First-principles data

Ru(Me-amd)2(CO)2 adsorbed on Ru(0001) precovered with 5.7 CO per nm², 1.59 nm² cell, Me-amd: N,N'-dimethylacetamidinate; rev-vdW-DF2 (remark: this method missed its lab check on clean surfaces); E$_{ad}$ (negative = bound): -4.56 eV; adsorption energy penalty vs. the clean surface (positive = weaker binding): 0.16 eV
MgSiO$_{3}$ (amorphous), reaction Mg-O + HCl → Mg-Cl + H-O of one molecule with one Mg-O bond, at one 1.88 Å bond picked for a low product, with the attacked Mg bonded to 4 O, and the leaving O to 1 Si and 2 Mg at angles of 118° and 119° to the bond, in the product; r2SCAN+rVV10 (remark: a learned potential made the glass; other bonds change too; the molecule splits at another bond first; the attacked bond doesn't fully break); interatomic distance from the attacked Mg center to the leaving-group O: 2.09 Å; distance from the molecule-derived Cl to the attacked Mg site: 2.43 Å; d(Cl_molecule–H_transferred): 4.22 Å; interatomic distance between the departing O and the migrating H: 0.98 Å
substitutionally Al-doped MgZnO$_{2}$ (Pmc21, 12.5% of Mg sites, 2.6×10²¹ cm⁻³), ordered alloy, periodic array of neutral dopants, at the undoped r2SCAN lattice; DFT (r2SCAN) (remark: the same calculation in HSE06 missed its lab check); optical effective mass change with SOC relative to the value without SOC (undoped host, rigid bands, equal electron count): 0.0 %
sapphire (Al$_{2}$O$_{3}$), C$_{O}$, net spin 0 μB at charge +2 and 1 μB at charge +1; DFT (r2SCAN) (remark: it has rearranged away from the named sites; one charge is never the lowest (negative U); this method missed its lab check); (+2/+1) defect level above the top of the valence band: 1.86 eV; (+2/+1) defect level below the bottom of the conduction band: 5.29 eV